Crystal & Space group & Theory & Remark & Net moment [μB/atom] \\
\hline
FeGe2SeTe2 & C2/m & PBEsol & doubtful: the cell's symmetry or starting geometry may have kept it from a lower structure & 0.0 \\